When Y2Cl3 in C2/m, no. 12 is calculated with Boltzmann transport with scattering in proportion to the density of states (r2SCAN's bands fitted to HSE06's, with spin-orbit coupling), the Seebeck coefficient with 10²⁰ electrons per cm³ at 600 K, with scattering in proportion to the density of states is -264 μV/K and the Seebeck coefficient with 10²⁰ holes per cm³ at 600 K, with scattering in proportion to the density of states is 413 μV/K.